{"formula": "Fm-3m Au(100)/F-43m CdTe(100)", "xc": "r²SCAN+rVV10 with HSE06 band edges", "remark": "this method failed a lab check: a barrier's change between two metals on one substrate", "φ_Bn [eV]": 0.683, "φ_Bp [eV]": 0.608, "expt.": "Au on CdTe: Schottky barrier for electrons 0.69 eV (low-resistivity n-type), Schottky barrier for holes 0.6 eV (single crystal, (100) face, as-deposited electroless contact, HNO3-HBr-tartaric acid etch and washing, photoemission current spectra)"}
{"formula": "Fm-3m NbN(100)/I-4 BAsO4(100)", "xc": "r²SCAN+rVV10 with HSE06 band edges", "remark": "this method failed a lab check: a barrier's change between two metals on one substrate", "φ_Bn [eV]": 1.59, "φ_Bp [eV]": 5.15}